Calculated properties

Compound; Method; Energy from the start [eV]
Si: the Si(001) surface with 6 F added, structure 3ceef3; PBEsol; -3.08
HfO2: monoclinic HfO2 with 1 N and 1 Si added, and 1 O removed, in charge state +2, structure f8df16; PBEsol; -0.33